Ca2V2O7 (P-1); r2SCAN meta-GGA; rms displacement u_rms of Ca along [100] at T = 298 K: 0.094 Å; u_rms(Ca) along b at 298 K: 0.104 Å; Ca c-axis RMS displacement at 298 K: 0.096 Å; rms displacement u_rms of V along [100] at T = 298 K: 0.074 Å; u_rms(V) along b at 298 K: 0.079 Å; V c-axis RMS displacement at 298 K: 0.074 Å
Ti2PbC (P63/mmc); r2SCAN meta-GGA (remark: without LO-TO splitting); ω_max(Γ): 603 1/cm